RbPbPO4 (space group P21/m)
functional: r²SCAN
theoretical bandgap: 4.1 eV

TiPdIn (space group P63/mmc)
functional: r²SCAN
magnitude of C_Q(Pd): 100 MHz
highest ν_NQR(Pd): 30.0 MHz
electric field gradient V_zz at In: 13.4 ×10²¹ V/m²
indium electric field gradient (EFG) asymmetry parameter: 0.01
magnitude of C_Q(In): 251 MHz
highest ν_NQR(In): 41.8 MHz

FeO12P3PbZr (space group R3c)
functional: r2SCAN+U
hull distance: 0.0 meV atom⁻¹
theoretical density: 4.17 g/cm³
formation enthalpy with spin-orbit coupling: -2.568 eV atom⁻¹

La3Rh2 (space group R-3c)
functional: r²SCAN
bulk modulus: 50 GPa